First-principles data

fluorosilicate glass (SiOF) with 7% F (modelled as Si36F8O68), reaction Si-F + NH3 → Si-NH2 + HF of one molecule with one Si-F bond, at one 1.58 Å bond picked for a low transition state, with the attacked Si bonded to F at 1.58, O at 1.60, O at 1.61 and O at 1.62 Å, and the leaving F to Si at 1.58 Å, the 1st of 2 such, at the transition state
functional: r2SCAN+rVV10
remark: the glass is a bond-switching model; other bonds change too; the highest of 2 saddles
interatomic distance from the attacked Si center to the leaving-group F: 2.86 Å
Si–N_mol distance at the attacked Si: 1.79 Å
separation between the incoming molecule's N and the transferred H: 1.18 Å
F···H distance (leaving atom to transferred atom): 1.27 Å